DFT results

Ge2SeTe, 2D sheet
functional: GW (G0W0 from PBE)
computed minimum direct band gap: 0.890 eV